According to r2SCAN, the Cs2MgCdBr6 (10-10) surface (space group P-3m1, #164) (slab thickness = 13.1 Å) has a surface energy of 0.10 J/m².

At the PBEsol level, a (110)-oriented slab of nickel monoaluminide (t ≈ 12 Å, outermost Al atoms replaced with Pt) shows a work function of 5.27 eV.

At the MACE-MPA-0+D3(BJ) (machine-learned potential) level, a neutral Li-site vacancy (V(Li)) (13-fold site) in α-LiH2N (space group I-4, #82) (32-atom supercell, elemental reference states) shows a formation energy of 2.21 eV.

According to MACE-MPA-0 (machine-learned potential), a neutral Si vacancy (10-fold site) in TiNiSi4 (space group R-3m) (24-atom cell, from the pure elements) has a formation energy of 1.42 eV.

According to PW91, a Ge-for-Sb substitution (Ge(Sb)) in CsHgSb (space group P63/mmc, #194) (1 of 8 replaced) (remark: doubtful: it includes the strain energy of another functional's geometry) has a substitution energy of 1.07 eV.

According to LDA, a neutral W-site vacancy (V(W)) (site 1 of 2) in monoclinic tungstia (space group P21/c, #14) (O-rich limit, 32-atom supercell) (remark: doubtful: it includes the strain energy of another functional's geometry) has a formation energy of 2.77 eV.

At the LDA level, the Pb6S3SeTe2 (110) surface (space group P2/m, #10) (slab thickness = 7.6 Å) shows an electron affinity of 4.32 eV.

According to PBEsol, the (100) surface of Ni2Cu5 (space group C2/m) (12.4 Å film) has a density of states within about 0.2 eV of the Fermi level of 0.641 states/eV per atom.